First-principles data

r2SCAN+rVV10//rev-vdW-DF2 predicts that the decomposition of SiH4* to SiH3* + H* over silicon-terminated tetragonal MoSi2(112) with preadsorbed bromine (6.5 atoms/nm²) (cell cross-section 1.24 nm^2) (remark: the same calculation in rev-vdW-DF2 missed its lab check on clean surfaces' barriers; the layer has a lower arrangement that the search missed; the surface itself rearranges; the layer rearranges into a higher form than its reference, and a lower one may exist) has an energy of the transition state relative to the gas-phase reactant of 0.26 eV and an energy of the transition state less that on the clean surface, both relative to the gas of 0.10 eV.

HSE06 at r2SCAN's lattice predicts that Si on C's site next to Si on C's site in 4H-SiC (P63mc) (4H polytype, charge +1, Cs symmetry) has a mean distance from Si to 4 Si neighbours (for the defect's Si) of 2.182 Å.